{"compound": "gas-phase proton-transfer reaction GeCl2F2 + HF → GeClF3 + HCl", "method": "ωB97M-V//ωB97X-D3(BJ)", "remark": "this method missed its lab check on activation energies", "298 K activation enthalpy for the singlet channel measured from the separated-reactant asymptote [kJ mol⁻¹]": 91.5}